BiSbSnTe$_{4}$ [R3m], two-dimensional crystal, 1-layer-thick film
functional: rev-vdW-DF2
E$_{form}$: -0.16 eV per atom